Computed values

According to r2SCAN+U, InLaNiO6Ru (space group P-1, triclinic) has an E_compound − E_competing phases of 34 meV atom⁻¹. According to r2SCAN+U, BaLa2MnO6 (space group Cmcm, orthorhombic) has an E_compound − E_competing phases of 45 meV atom⁻¹. According to r2SCAN meta-GGA, HfMo3O6 (space group P2/m, monoclinic) has an E_compound − E_competing phases of 100 meV atom⁻¹ and an energy of cohesion of 6.34 eV atom⁻¹. At the r2SCAN meta-GGA level, B2C6Mg (space group P21/c, monoclinic) shows an E_compound − E_competing phases of 52 meV atom⁻¹. At the r2SCAN meta-GGA level, CuMgMo2N3 (space group Pm, monoclinic) shows an E_compound − E_competing phases of 52 meV atom⁻¹. According to r2SCAN meta-GGA, BeMgO3Zn (space group Cmc21, orthorhombic) has an E_compound − E_competing phases of 63 meV atom⁻¹. According to r2SCAN+U, Cu3PdO4 (space group Cmmm) has an E_compound − E_competing phases of 10 meV atom⁻¹. At the r2SCAN meta-GGA level, Cu8O16Pb3 (space group P-4, tetragonal) shows an E_compound − E_competing phases of 61 meV atom⁻¹ and a density of states at the Fermi level of 0.34 per eV per atom. At the r2SCAN+rVV10 level, PtVSbS6 (space group P-1) shows an E_compound − E_competing phases of 22 meV atom⁻¹. According to r2SCAN+rVV10, Cu2Ni3S4 (space group P321, trigonal) has an E_compound − E_competing phases of 28 meV atom⁻¹, an energy of cohesion of 4.31 eV atom⁻¹ and a density of states at the Fermi level of 0.18 per eV per atom. At the r2SCAN+rVV10 level, S5SiTi2 (space group P1, triclinic) shows an E_compound − E_competing phases of 36 meV atom⁻¹ and a density of states at the Fermi level of 0.35 per eV per atom. According to r2SCAN+rVV10, Y2BiO5 (space group P21/c) has an E_compound − E_competing phases of 22 meV atom⁻¹ and an energy of cohesion of 6.10 eV atom⁻¹. According to r2SCAN meta-GGA, As6Ba3Cu2MgMn6Te2 (space group Imm2, orthorhombic) has an E_compound − E_competing phases of 53 meV atom⁻¹ and an energy of cohesion of 3.69 eV atom⁻¹. At the r2SCAN meta-GGA level, FeIn2Te4 (space group Cm) shows an E_compound − E_competing phases of 52 meV atom⁻¹ and an energy of cohesion of 2.96 eV atom⁻¹. At the r2SCAN+U level, NaTlRhMo2O3(PO4)3 (space group Pmmn) shows an E_compound − E_competing phases of 53 meV atom⁻¹. At the r2SCAN meta-GGA level, Ni2VW (space group P21/m, monoclinic) shows an E_compound − E_competing phases of 60 meV atom⁻¹, an energy of cohesion of 5.61 eV atom⁻¹ and a density of states at the Fermi level of 0.71 per eV per atom.